| Formula | System | Method | Remark | Transition level above valence band of Si0.5Ge0.5 (0/-1) [eV] |
|---|---|---|---|---|
| regular Si–Si bond with a single additional N atom, near the SiO2/Si-strained Si0.5Ge0.5(001) interface | distance from interface 1 into the Si0.5Ge0.5: 1.6 Å | TASK | one site in one model; a metastable level in HSE06; its rebonding leaves an atom further out short of a bond; the same calculation in HSE06 missed its lab check | 0.08 |